Computed values

With r2SCAN+SOC, we obtain for Mg3Y3IrAgCu in P3 an electronic DOS in a window of about ±0.4 eV centered on the Fermi energy of 0.709 states/eV per atom.
Calculations on the V_{W}[0] defect in WNi6Ga in P4/mmm (calculated in a cell of 32 atoms) with HSE06 yield an electronic DOS in a window of about ±0.4 eV centered on the Fermi energy of 0.362 states/eV per atom.
Calculations on a thin film exposing the (11-20) face of RbScS2 (~10 Å thick, outermost Rb replaced by Na) with HISS yield a valence band maximum below the vacuum level of 5.73 eV.
Calculations on Al substituting for Ge in CoNi3GeSi3 in R3 (1 in 4) with PBEsol yield an energy of substitution of -1.42 eV.
With SevenNet-l3i5 (machine-learned potential), we obtain for MgSn4Se5 in C2/m a Debye temperature from elastic constants of 219.9 K.
Calculations on Sr3Ti2AlO9 in P-3m1 with HSE12s yield an electronic DOS in a window of about ±0.4 eV centered on the Fermi energy of 0.315 states/eV per atom.
Calculations on ordered AgInTe1.75Se0.25 in P1 with r2SCAN (remark: doubtful: the gap is so narrow that the bands may be inverted) yield a reciprocal of the direction-averaged inverse hole effective mass of 0.204 m₀.
With HLE16, we obtain for GaTaO4 in I41md an electron effective mass of 1.20 m₀.
With SevenNet-l3i5 (machine-learned potential), we obtain for SrPdSb in I41md a mean atomic volume of 27.5 A^3/atom.
With r2SCAN, we obtain for Ni10Au2InCo3 in Pmmm an electronic DOS in a window of about ±0.4 eV centered on the Fermi energy of 0.993 states/eV per atom, a spin polarization near the Fermi level of -68.87 %, a highest spin moment of any atom of 2.166 μB and a mixing enthalpy with respect to I4/mmm Ni5AuIn2 and I4/mmm Ni5AuCo2 of 26.37 meV/atom.
Calculations on the (100) surface of WPt2Ni2 in C2/m (9.0 Å film) with PBEsol yield a specific surface energy of 3.29 J m⁻².
With MS0, we obtain for CdHgMgO3 in Cc an electron effective mass of 0.16 m₀.
With DD-PBE0, we obtain for the Ti_{Al} defect in ordered Ga0.5Al0.5Sb in I-42d (sublattice concentration 1/10) a calculated widest gap in the density of states around EF of 0.737 eV, a calculated electronic gap between occupied and empty levels of 0.737 eV, a total magnetic moment per cell of 1 μB and a highest spin moment of any atom of 0.897 μB.
Calculations on RbKNaReO4 in I-4 with SCAN+rVV10 (remark: doubtful: the cell and its end members may not have kept one structure) yield a mixing enthalpy with respect to I-4 RbK2ReO4 and I-4 RbNa2ReO4 of -14.93 meV/atom.
Calculations on Fe2NiAs in I4/mmm with PBEsol yield a net magnetic moment μ of 1.28 Bohr magnetons per atom.
With LDA, we obtain for a thin film exposing the (010) face of Ni2SnSb (around 10 Å in thickness, indices relative to the ordered structure's axes, outermost Sn exchanged for In) an electronic DOS in a window of about ±0.2 eV centered on the Fermi energy of 0.491 states/eV per atom.
Calculations on the (10-10) surface of Ca2Zn3Al in P63/mmc (14.5 Å film) with PBEsol (remark: doubtful) yield an electronic DOS in a window of about ±0.2 eV centered on the Fermi energy of 0.386 states/eV per atom.
With MACE-MPA-0 (machine-learned potential), we obtain for SrRuIrSi2 in I-4m2 (remark: without LO-TO splitting) a highest phonon wavenumber at q = 0 (without LO–TO splitting) of 354 cm-1.
With r2SCAN+SOC, we obtain for the (001) facet of TaSn in P213 (slab thickness = 8.1 Å) a specific surface energy of 1.44 J m⁻².
Calculations on a 2D sheet of Ag2RuBr6 in R-3 (1L) with HSE06+D3(BJ) yield a highest spin moment of any atom of 1.637 μB.
Calculations on the (11-20) facet of IrRhZn4Si2 in P-6m2 (slab thickness = 4.0 Å) with LDA yield an electronic DOS in a window of about ±0.2 eV centered on the Fermi energy of 0.590 states/eV per atom.
Calculations on the (010) surface of Ga2Al3AsSb4 in Cm (8.6 Å film) with LDA yield a calculated Eg of 0.77 eV.
Calculations on orthorhombic Bi2SiO5 in Cmc21 with r2SCAN yield a reciprocal of the direction-averaged inverse hole effective mass of 1.317 m₀.
Calculations on Hf3Ta2S2Se8 in Cm with LDA yield a calculated Eg of 0.00 eV.
With HISS, we obtain for the (110) facet of Cu2ZrS3 in C2/m (slab thickness = 10.9 Å) an electron affinity of 4.34 eV.
With PET-OMat-S (machine-learned potential), we obtain for SiGe5C4 in Cm a bulk modulus B0 of 139 GPa.
Calculations on the Sc_{Nb} defect in Nb3Cr3C in Fd-3m (sublattice concentration 1/12) with PET-OMat-S (machine-learned potential) yield an energy of substitution of 0.24 eV.
Calculations on a neutral vanadium-on-Mo antisite defect in a sheet of MoVS4 (calculated in a cell of 36 atoms) with PBEsol yield an electronic DOS in a window of about ±0.4 eV centered on the Fermi energy of 0.561 states/eV per atom.
With r2SCAN, we obtain for the V_{Ca}[0] defect in a sheet of Ca2PbBr6 (calculated in a cell of 27 atoms) an electron affinity of 6.80 eV.
With PBEsol, we obtain for AlFe9Si6 in P1 (pair in the middle configuration) (remark: doubtful: the cells may differ in a second way, such as a distortion that only some of them made, so their differences needn't come from the stated change) a total magnetic moment per cell of 20.98 μB.
Calculations on a sheet of W2SnS4Se2 with LDA (remark: doubtful) yield a valence band maximum below the vacuum level of 5.61 eV.
With LDA, we obtain for the (100) surface of Ge3Si in P21/m (13.7 Å film, hydrogen-capped) a calculated direct gap Eg,dir of 0.640 eV.